First-principles data

- 4H-SiC (P63mc), Ru on Si's site, 4H polytype, charge -1, spin 1/2, on the hexagonal site of Si, about Cs symmetry, nucleus: C with 4 Si at 1.88 to 1.90 Å, 4.77 Å from the atom with the most spin: PBEsol on HSE06 geometries isotropic ¹³C hyperfine coupling constant 12.9 MHz, axial component b of the carbon-13 hyperfine tensor (A∥ = a + 2b) 1.07 MHz, spin density integrated over the atom's Voronoi cell 0.012 electrons